In2NiY(001) slab in Cmcm, t_film = 3.6 Å by DFT (r2SCAN) → average nearest-neighbor distance ⟨d_NN⟩ 2.699 Å, film thickness measured between the outermost atomic centers 2.863 Å, smallest interatomic separation 2.664 Å
AlCu8(100) slab in I4/mmm, t_film = 7.6 Å by DFT (r2SCAN) → average nearest-neighbor distance ⟨d_NN⟩ 2.474 Å, film thickness measured between the outermost atomic centers 6.157 Å, smallest interatomic separation 2.454 Å
AlPd4YMg2(11-20) slab in R-3m, t_film = 9.0 Å by DFT (r2SCAN) → average nearest-neighbor distance ⟨d_NN⟩ 2.642 Å, film thickness measured between the outermost atomic centers 7.115 Å, smallest interatomic separation 2.578 Å
ordered PbS0.75Se0.25(010) slab in P2_1/m, t_film = 6.3 Å by hybrid DFT (HSE06) → average nearest-neighbor distance ⟨d_NN⟩ 2.656 Å, film thickness measured between the outermost atomic centers 4.312 Å, smallest interatomic separation 2.491 Å
Na4InBr5, (100) film, about 14 Å thick ({310} on the underlying cubic axes), with K for the outermost Na by DFT-PBEsol → average nearest-neighbor distance ⟨d_NN⟩ 2.939 Å, height difference Δz between the highest and lowest atoms 13.41 Å, shortest interatomic distance between a substituted site and the remainder of the film 3.073 Å
WSi3C4(010) slab in Cm, t_film = 6.2 Å by DFT (r2SCAN) → average nearest-neighbor distance ⟨d_NN⟩ 1.841 Å, film thickness measured between the outermost atomic centers 4.699 Å, smallest interatomic separation 1.781 Å
Sn4Rh(110) slab in Ccce, t_film = 5.5 Å by DFT (r2SCAN) → average nearest-neighbor distance ⟨d_NN⟩ 2.732 Å, film thickness measured between the outermost atomic centers 3.906 Å, smallest interatomic separation 2.712 Å
In3Au2, film with its surfaces parallel to the (0001) planes, ≈13 Å thick, In → Sn substitution at the outermost In sites by DFT-PBEsol → average nearest-neighbor distance ⟨d_NN⟩ 2.762 Å, height difference Δz between the highest and lowest atoms 11.01 Å, shortest interatomic distance between a substituted site and the remainder of the film 2.696 Å